Computed values

Formula	Space group	System	Method	Remark	Result
gaseous SiH3(OPh)	-	name: (phenoxy)silane	ωB97M-V//ωB97X-D3(BJ)	the ion is at best metastable	proportion of Si 3p character in the extra electron's orbital in the optimised anion structure 55 %; proportion of Si 3s character in the extra electron's orbital in the optimised anion structure 13 %; proportion of H 1s character in the extra electron's orbital in the optimised anion structure 12 %; proportion of O 2p character in the extra electron's orbital in the optimised anion structure 9 %; proportion of C 2p character in the extra electron's orbital in the optimised anion structure 4 %; fraction of the relaxed anion's excess-electron orbital outside the occupied free-atom shells 5 %
hydrogen interstitial (H_i) in amorphous In-Zn oxide with In:Zn = 5:1	-	174-atom sample no. 4, Fermi level at the conduction band minimum, against ½H2	r2SCAN	a learned potential made the glass; not checked against measurements	lowest defect formation energy over all sites, charge state +1 -1.81 eV; ΔE_f(q = -1) at the lowest-energy site, with q = -1 limited to the hydride 1.21 eV
the gas-phase dissociative ionization e⁻ + SiMe2(NHMe) → SiMe(NHMe)⁺ + CH3 + 2 e⁻	-	-	CCSD(T)//ωB97X-D3(BJ)	not checked against measurements	thermodynamic energy threshold E_thr at 0 K 9.76 eV
BN	F-43m	vacancy of N, in its lowest form at each charge	DD-r²SCAN	not checked against measurements	lowest principal value of the force dipole tensor at defect charge q = -1, Fermi level at the top of the valence band (positive when it dilates the crystal) -13.5 eV; middle eigenvalue of the elastic dipole tensor, charge state -1, E_F at the valence band maximum (positive for lattice expansion) -13.5 eV; maximum eigenvalue of the elastic dipole tensor P_ij for q = -1 and E_F = E_VBM (positive = expansive) 20.1 eV
substitutional N on the O site in amorphous In-Ga-O (In:Ga = 2:1)	-	mean over sites	r2SCAN	a learned potential made the glass; not checked against measurements, and a related check on crystals missed; the RPA puts such levels lower in energy	(+1/-1) thermodynamic transition level below the conduction band edge 0.38 eV
Cl at the symmetric Σ11 (332)[1-10] tilt GB in face-centered cubic Cu	-	0.83 solute atoms per nm²	r2SCAN	this method missed its lab check	segregation energy at the most stable site, relative to the most stable site in bulk Cu (negative = bound) -0.96 eV
the transition state of the gas-phase reaction Si(CH3)3(NHSi(CH3)3) + Si(OH)(NH2)3 → Si(CH3)3(OSi(NH2)3) + Si(CH3)3(NH2)	-	singlet path; second reactant: a molecular model of a silanol on nitride; surface modeled: silicon nitride	ωB97X-D3(BJ)	-	magnitude of the imaginary wavenumber 253 cm⁻¹; Σq_Hirshfeld (atoms of reactant 1) 0.26 e
otherwise H-covered Si(111)	-	reaction GeH4(g) → GeH3* + H* (dissociative adsorption) at two neighbouring top atoms (bare Si and bare Si), 1.15 nm² cell	RPBE//r²SCAN+rVV10	r2SCAN+rVV10 missed its lab check on barriers	activation barrier relative to the adsorbed state 0.12 eV; transition-state energy relative to the separated reactants 0.14 eV; activation energy for the back reaction 2.31 eV
SiPh(OMe)3 adsorbed on amorphous Si2N2O with 1.7 NH2, 3.4 OH and 3.4 NH per nm²	-	coverage 0.85 per nm², intact	r²SCAN+rVV10	not checked against measurements; one small patch, and a learned potential made the glass; the surface is metastable, as it has a lower form	energy of adsorption, negative when adsorption is favorable -1.03 eV
amorphous In-Ga-Zn oxide (In:Ga:Zn = 2:3:1)	-	Ga atom (bonded to 5 O; 3.91 Å from the defect) at an O vacancy (charge 0; the missing O was bonded to 1 In, 1 Ga and 1 Zn; nearest metals Ga at 1.4 Å, Zn at 2.0 Å, In at 2.0 Å, In at 3.3 Å and Zn at 3.4 Å)	HSE06 on r²SCAN geometries	such values missed their lab check; a learned potential made the glass	⁷¹Ga QCC (C_Q) -9.3 MHz
Sc-doped wurtzite AlN with Sc on 29.2% of cation sites	-	stress-free, one quasi-random Al34Sc14N48 cell	r2SCAN	the same calculation in r2SCAN+rVV10 missed its lab check	electromechanical coupling factor kt² 16.2 %
3C-SiC	F-43m, #216	substitutional Mg impurity at the Si site, in its lowest form at each charge	HSE06	not checked against measurements	formation energy relative to the unstrained crystal at -1.5% hydrostatic volume strain, charge -2, Fermi energy at the valence band edge 178 meV; formation energy relative to the unstrained crystal at +1.5% hydrostatic volume strain, charge -2, Fermi energy at the valence band edge -178 meV; formation energy relative to the unstrained crystal at -2% biaxial strain in the (001) plane, most stable orientation, defect charge -2, Fermi energy at the valence band edge 121 meV; formation energy relative to the unstrained crystal at +2% biaxial strain in the (001) plane, most stable orientation, defect charge -2, Fermi energy at the valence band edge -638 meV; change in defect formation energy at -1% strain under uniaxial stress along [110] for charge state -2, most favorable orientation, Fermi level at the VBM -58 meV; change in defect formation energy at +1% strain under uniaxial stress along [110] for charge state -2, most favorable orientation, Fermi level at the VBM -167 meV
dissociative attachment of a free electron to InHF2 (gas phase, products InHF⁻ and F)	-	-	r²SCAN-D4//ωB97X-D3(BJ)	not checked against measurements	thermodynamic energy threshold E_thr at 0 K 2.82 eV
Ru/1H-MoS2 free-standing monolayer with a four-S vacancy cluster made of two adjacent empty columns (one Ru atom)	-	-	r²SCAN+rVV10	not checked against measurements; assumes that the spin changes freely; leaving the opening costs more	out-of-plane migration barrier through the layer from the landing site 1.39 eV
CH3 adsorbate on Al3Ta(110), Al-terminated	-	-	RPBE//rev-vdW-DF2	the same calculation in rev-vdW-DF2 missed its lab check on binding energies	harmonic Gibbs free energy of adsorption at 10 Pa and 200 °C -0.65 eV; harmonic Gibbs free energy of adsorption at 10 Pa and 300 °C -0.44 eV; harmonic Gibbs free energy of adsorption at 10 Pa and 400 °C -0.22 eV
amorphous In-Ga-Zn oxide (In:Ga:Zn = 3:1:1)	-	H atom (of a hydroxyl; nearest O at 0.981 and 1.73 Å; its O has In at 2.23 Å (which has 6 O), In at 2.31 Å (6 O), In at 2.32 Å (7 O)) at interstitial H (charge -1; as a hydroxyl; nearest metals In at 2.5 Å, In at 2.6 Å, In at 2.7 Å, Zn at 2.8 Å and In at 2.8 Å)	HSE06 on r²SCAN geometries	such values missed their lab check, which had only other elements; a learned potential made the glass; metals trap two of the electrons, and in HSE06 such forms are almost never as stable as charge +1; includes a lasting rearrangement of the glass	²H quadrupole coupling constant C_Q 0.242 MHz; EFG asymmetry parameter η 0.01
β-Si3N4	P6_3/m, #176	substitutional As impurity at the N site, on the N site with 3 Si neighbours at a mean 1.74 Å, net spin 1 μB at charge -3 and 0 μB at charge -4	DD-r²SCAN	it has rearranged away from the named sites; one charge is never the lowest (negative U); an unsure charge correction; such barriers missed their lab check, and real ones can be far lower	height of the crossing point above the initial-state minimum in the configuration coordinate diagram, electron capture at q = -3 0.03 eV; Marcus barrier for electron capture in charge state -3 0.02 eV
the gas-phase dissociative electron attachment e⁻ + TiCp2Cl → TiCp2 + Cl⁻	-	-	B2GP-PLYP-D3(BJ)//ωB97X-D3(BJ)	not checked against measurements	thermodynamic energy threshold E_thr at 0 K 0.91 eV
gas-phase protolysis SiH3N(CH3)2 + N2H4 → SiH2(N(CH3)2)(NHNH2) + H2	-	-	PW6B95-D3(BJ)//ωB97X-D3(BJ)	the same calculation in ωB97M-V missed its lab check on activation energies	Δ‡H at 298 K (singlet PES, referenced to separated reactants) 128.5 kJ mol⁻¹
clean Ru(0001)	-	bis(cyclopentadienyl)ruthenium adsorbed on a full inhibitor layer of (dimethylamino)trimethylsilane (bound by SiMe3(NMe2) → SiC5H14N* + ½ H2; 1.9 per nm²), 1.57 nm² cell	r²SCAN+rVV10	-	d_min(H_molecule–H_inhibitor) 2.08 Å; z(Ru, precursor) − z(top heavy atom, undisturbed layer) 2.5 Å; q_Bader of the adsorbed molecule 0.00 e
gas-phase reaction SnCl3(NHiPr) → SnHCl3 + HN=CMe2	-	-	transition-state theory on PBE0-D3(BJ)	not checked against measurements	decadic logarithm of k∞ in s⁻¹ at a temperature of 200 °C -9.6; decadic logarithm of k∞ in s⁻¹ at a temperature of 300 °C -5.6; decadic logarithm of k∞ in s⁻¹ at a temperature of 400 °C -2.7
gas-phase dissociation GaMe2(NiPr2) → GaMe2 + NiPr2	-	-	ωB97M-V//ωB97X-D3(BJ)	not checked against measurements	bond dissociation energy at 0 K 3.35 eV
Si-terminated fluorite CoSi2(111) / 4 atomic planes of bcc Ta(110) / Si-terminated fluorite CoSi2(111) junction	-	listed from the bottom up, matched at 5:8:5 surface cells, strained by up to 1%, each crystal's close-packed rows turned from the last one's by 25° then 25°, the two leads aligned	r2SCAN	an idealized interface	interlayer spacing (between the lower CoSi2 and the Ta) 2.08 Å; shortest Si–Ta bond length across the CoSi2(bottom)/Ta interface 2.45 Å; shortest Co–Ta bond length across the CoSi2(bottom)/Ta interface 2.79 Å
reaction Rh(acac)* → Rh* + acac* on Rh(211)	-	acac: acetylacetonate	optB88-vdW//rev-vdW-DF2	this method puts whole depositions too far uphill	surface reaction energy ΔE, each adsorbate in its own cell 0.01 eV